Computed values

Ni (single atom) / free-standing pristine 1L 1T-PtSe2 (where it lands) was studied in r2SCAN+rVV10, where its Bader charge of Ni equals 0.39 e, its Hirshfeld moment of Ni equals 0.00 μB, its net spin moment equals 0 μB, its shortest Ni-Se distance equals 2.25 Å and its shortest Ni-Pt distance equals 2.60 Å.

Within r2SCAN+rVV10, single Ni atom on freestanding monolayer 1H-WSe2 with one W and its six coordinating Se atoms removed (where it lands) is found to have a Bader charge of Ni of -0.07 e, a Hirshfeld moment of Ni of 1.16 μB, a net spin moment of 2 μB and a shortest Ni-W distance of 2.45 Å.

Within r2SCAN on r2SCAN+rVV10 geometries, a surface Ni atom (bonded to 5 Si, and to Cl of the adsorbate; level with the adsorbate-free surface's top heavy atom) beside reacted SnCl4 (split into Cl2Sn (on Ni and Si) and 2 × Cl (on Si)) on pristine NiSi(010) in the Pnma setting with b as the smallest lattice parameter (coverage 0.89 per nm²) (remark: the thin slab distorts; the surface is metastable, as it has a lower form; other products may be lower) is found to have a Bader charge of Ni (ground state) of -0.11 e and a Bader charge of Ni (with the core hole, counting its charge) of 0.19 e.

Ni on Al's site at the antiphase boundary on (110) in IrAl [Pm-3m] (with a shift of 1/2[1-11], after sliding sideways from the ideal structure) was studied in DFT-r2SCAN, where its Bader charge of Ni (on the site nearest the fault plane) equals 0.24 e, its distance from Ni to its nearest atom (on the site nearest the fault plane) equals 2.536 Å, its Bader charge of Ni (far from the fault) equals 0.31 e, its distance from Ni to its nearest atom (far from the fault) equals 2.602 Å and its relaxation volume (far from the fault) equals -2.2 Å³.

A surface Ni atom (bonded to 6 Al and 4 Ni, and to 2 O of the adsorbate; 0.2 Å below the adsorbate-free surface's top heavy atom) beside reacted O3 (split into 3 × O (on Al and Ni)) on NiAl(110) (clean surface) (coverage 1.08 per nm²) was studied in r2SCAN on r2SCAN+rVV10 geometries (remark: other products may be lower), where its Bader charge of Ni (ground state) equals -0.64 e and its Bader charge of Ni (with the core hole, counting its charge) equals -0.14 e.

Within DFT-r2SCAN, vacancy-mediated migration of nickel in Ta [Im-3m] (on Ta's site, paired with a vacancy of Ta) is found to have a Bader charge of Ni (at the transition state) of -0.73 e, a magnetic moment of Ni (at the transition state) of 0.4 μB, a relaxation volume (at the transition state) of -12.8 Å³ and a shortest Ni-Ta distance (at the transition state) of 2.71 Å.

Within DFT-r2SCAN, Ni replacing Cu at the coherent twin interface with (111) twin plane in Cu [Fm-3m] is found to have a Bader charge of Ni (on the site nearest the fault plane) of -0.08 e, a distance from Ni to its nearest atom (on the site nearest the fault plane) of 2.518 Å, a Bader charge of Ni (far from the fault) of -0.08 e, a distance from Ni to its nearest atom (far from the fault) of 2.516 Å and a relaxation volume (far from the fault) of -1.3 Å³.

Vacancy-mediated migration of nickel in Mo [Im-3m] (on Mo's site, paired with a vacancy of Mo) was studied in DFT-r2SCAN, where its Bader charge of Ni (in the lowest state) equals -0.48 e, its magnetic moment of Ni (in the lowest state) equals 0.0 μB, its relaxation volume (in the lowest state) equals -10.3 Å³ and its shortest Ni-Mo distance (in the lowest state) equals 2.71 Å.